DFT results

Q: What does r2SCAN+rVV10 give for (benzene)(1,3-cyclohexadiene)ruthenium adsorbed on Co(0001), with a full layer of H in fcc hollows (intact molecule, surface coverage 1.19 nm^-2)?
A: The shortest nonbonded distance from H of the adsorbed species to Co of the substrate surface is 2.75 Å, the maximum change in Ru–C bond length upon adsorption is 0.020 Å and the largest change in C-C bond length on adsorption is -0.010 Å.